DFT results

Calculations on YRuIrSi2 in I-4m2 with HSE06 yield a density of states within about 0.4 eV of the Fermi level of 0.271 states/eV per atom. With HSE12, we obtain for CCuNb2 MAX phase a density of states within about 0.4 eV of the Fermi level of 0.466 states/eV per atom. Calculations on v_Cu[0] in tetragonal Cu2Ga2Y in I4/mmm (supercell size: 25 atoms) with HSE06 yield a density of states within about 0.4 eV of the Fermi level of 0.432 states/eV per atom. Calculations on Sr_Y[0] in tetragonal Mg4Sr3Y in P4/mmm (supercell size: 32 atoms) with HSE06 yield a density of states within about 0.4 eV of the Fermi level of 0.703 states/eV per atom. Calculations on TaWCN in P-6m2 with LDA yield a density of states within about 0.4 eV of the Fermi level of 0.202 states/eV per atom. Calculations on orthorhombic Ba2P in Cmce with HSE06 yield a density of states within about 0.4 eV of the Fermi level of 0.433 states/eV per atom. Calculations on α-Ta2C in P-3m1 with rev-vdW-DF2 yield a density of states within about 0.4 eV of the Fermi level of 0.264 states/eV per atom. Calculations on N_i[0] in tetragonal Au2NiZn in P4/mmm (supercell size: 32 atoms) with mBEEF yield a density of states within about 0.4 eV of the Fermi level of 0.409 states/eV per atom. With r²SCAN, we obtain for Al_Sn in tetragonal GaMg6Sn in P4/mmm (substituted fraction x = 1/8) a density of states within about 0.4 eV of the Fermi level of 0.343 states/eV per atom. Calculations on Ag_Zr in AlB2-type B2Zr in P6/mmm (substituted fraction x = 1/8) with LDA yield a density of states within about 0.4 eV of the Fermi level of 0.168 states/eV per atom. Calculations on Ru2Rh in P3m1 with LDA yield a density of states within about 0.4 eV of the Fermi level of 0.957 states/eV per atom. Calculations on Cd_Au in rhombohedral AuCo2Si4 in R-3m (substituted fraction x = 1/4) with HSE06 yield a density of states within about 0.4 eV of the Fermi level of 0.279 states/eV per atom. With rMS-RPBEl, we obtain for S_O (2-fold site) in orthorhombic HgO6PdRh2 in Cmmm (substituted fraction x = 1/18) a density of states within about 0.4 eV of the Fermi level of 0.626 states/eV per atom. Calculations on a neutral V vacancy (site 3 of 3) in HfV3Al2C2 in P3m1 (32-atom cell) with rev-vdW-DF2 yield a density of states within about 0.4 eV of the Fermi level of 0.535 states/eV per atom. With optPBE-vdW, we obtain for AlB2-type B2V in P6/mmm a density of states within about 0.4 eV of the Fermi level of 0.426 states/eV per atom. Calculations on v_Ta[0] in orthorhombic Al4Co2TaTi in Pmm2 (supercell size: 32 atoms) with r2SCAN+rVV10 yield a density of states within about 0.4 eV of the Fermi level of 0.481 states/eV per atom. With HSEsol, we obtain for Si_Zn in hexagonal NTi2Zn in P6_3/mmc (with 12.5% silicon) a density of states within about 0.4 eV of the Fermi level of 0.312 states/eV per atom. With PBEsol, we obtain for monoclinic BInTi2Zr in P2/m a density of states within about 0.4 eV of the Fermi level of 0.691 states/eV per atom. Calculations on orthorhombic Ag12BaSr2 in Fmmm with r²SCAN yield a density of states within about 0.4 eV of the Fermi level of 0.324 states/eV per atom and an energy of mixing from SrAg4 and BaAg4 in the I4/mmm structure of 4.613 meV/atom. Calculations on a neutral C interstitial in Ti3AuH3 in Pm-3n (28-atom cell) with vdW-DF yield a density of states within about 0.4 eV of the Fermi level of 0.551 states/eV per atom. With PBEsol, we obtain for tetragonal Fe5Si in P4/mmm a density of states within about 0.4 eV of the Fermi level of 1.000 states/eV per atom, a spin polarisation near the Fermi level of 29.75 % and a largest spin moment on one atom of 2.377 μB. Calculations on orthorhombic HfO8Ti2V in Immm with vdW-DF2 yield a density of states within about 0.4 eV of the Fermi level of 0.283 states/eV per atom, a spin polarisation near the Fermi level of 87.62 % and a largest spin moment on one atom of 0.870 μB. Calculations on As_Pd in B2 CuPd (substituted fraction x = 1/16) with BEEF-vdW (remark: doubtful) yield a density of states within about 0.4 eV of the Fermi level of 0.621 states/eV per atom. With mBEEF, we obtain for orthorhombic Ag3Al2Ga in Pmmn (remark: doubtful) a density of states within about 0.4 eV of the Fermi level of 0.219 states/eV per atom. With r²SCAN, we obtain for orthorhombic B4Mo3TaW4 in Amm2 a density of states within about 0.4 eV of the Fermi level of 0.489 states/eV per atom. With PBEsol, we obtain for a neutral Ti vacancy in TiNbC2 in P4/mmm (32-atom cell) a density of states within about 0.4 eV of the Fermi level of 0.287 states/eV per atom. Calculations on a neutral Ta vacancy (next to 4 Ta and 12 V) in Ta3V8Au in P3m1 (36-atom cell) with r²SCAN yield a density of states within about 0.4 eV of the Fermi level of 1.081 states/eV per atom. With r2SCAN+D3(BJ)+SOC, we obtain for Sb substituting for Sn (site 2 of 2) in TiPd12Sn3 in P4/mmm (1 in 6) a density of states within about 0.4 eV of the Fermi level of 0.302 states/eV per atom. With r²SCAN, we obtain for hexagonal AlHfPt in P-62c a density of states within about 0.4 eV of the Fermi level of 0.358 states/eV per atom. With LDA, we obtain for v_Si[0] in rhombohedral SiTi5 in R32 (supercell size: 24 atoms) a density of states within about 0.4 eV of the Fermi level of 1.171 states/eV per atom. With HSE06, we obtain for tetragonal Pd5SeSn in P4/mmm a density of states within about 0.4 eV of the Fermi level of 0.448 states/eV per atom. With HSE06, we obtain for Li_i[0] in trigonal NbSe5Te3W3 in P3m1 (supercell size: 36 atoms) a density of states within about 0.4 eV of the Fermi level of 0.229 states/eV per atom.